compound & symmetry & case & theory & directionally averaged hole effective mass (harmonic mean) [m_0] \\
\hline
InGa$_2$Se$_2$S & No. 8 & isolated sheet, 2-layer-thick film & r²SCAN+rVV10 & 4.100 \\